Simulation summary

Calculations on HfSn$_{3}$S$_{8}$ (No. 166) (uniaxial strain ∥ [1$\bar{1}$00]: -1.5%, transverse dimensions constant) with PBE yield a mean nearest-neighbour distance of 2.578 Å, a shortest center-to-vertex distance in the Hf coordination polyhedron of 2.573 Å and a longest Hf bond length in the first coordination shell of 2.575 Å.

Calculations on YAlO$_{3}$ (yttrium monoaluminate) (No. 74) (uniaxial strain ∥ [100]: -2.25%, transverse dimensions constant) with GLLB-SC yield an electron band mass of 0.81 m_e.